## Fe2O3 (R-3), transition: Curie
PBE linear response results
Weiss temperature from linear-response exchange parameters: -1738 K
expt.: Fe2O3 (hematite, R-3c): Curie-Weiss temperature = -2000 K

## CsLiMnO₃ (Pmma, no. 51), transition: Néel
r2SCAN linear response results
Weiss temperature from linear-response exchange parameters: -448 K
energy width of the spin-wave dispersion from a linear-response (LR) calculation: 87 meV
spin-wave velocity (linear response): 32.8 km/s